formula  symmetry  case  theory  remark  result  experiment
SrCrSnAs2  R-3m  -  r²SCAN+rVV10  -  volume per atom 25.2 Å3/atom  -
BaCu2O3  I41/amd, no. 141  transition: Néel  HSE06 fit to orders  -  Curie-Weiss temperature from HSE06 energy mapping -71 K  -
Pd8Si  I4/mmm  (101) surface  r2SCAN meta-GGA  -  electron work function 4.68 eV  -
ZrTa5C2  P-6m2  -  r2SCAN meta-GGA  -  density 13.56 g/cm^3; decomposition energy ΔEd (compound minus competing phases) 173 meV atom⁻¹; energy of cohesion 7.95 eV/atom; D(EF) 0.87 per eV per atom  -
Ni9Cu3Ge10Si2  P3  -  r²SCAN+rVV10  -  formation energy per atom -0.01 eV/atom  -
O5V2  Fdd2, no. 43  -  GW (G0W0@r²SCAN)  -  theoretical energy band gap 4.64 eV  O5V2 (Pmmn): band gap 2.23 eV
Ca4Si2Sr  P4/nmm, no. 129  -  r2SCAN meta-GGA  -  density 2.21 g/cm^3; decomposition energy ΔEd (compound minus competing phases) 118 meV atom⁻¹; energy of cohesion 3.13 eV/atom; D(EF) 0.19 per eV per atom  -
ErHfSi2Zn  Cmcm, no. 63  -  r2SCAN meta-GGA  4f moments left out  net magnetic moment μ 0.00 Bohr magnetons per atom  -